Computed values

PBEsol+DMFT predicts that Ca2Ru2O7 [I41/amd] has a largest paramagnetic-state d-shell local moment at long times of 1.665 Bohr magnetons and a maximum short-time (τ = 0) d-shell moment of 2.229 Bohr magnetons.

DFT-r2SCAN predicts that neutral Hf on the Nb site in HfNbAu [P4/nmm] (24-atom supercell, elemental reference states) has an E_form of 0.24 eV.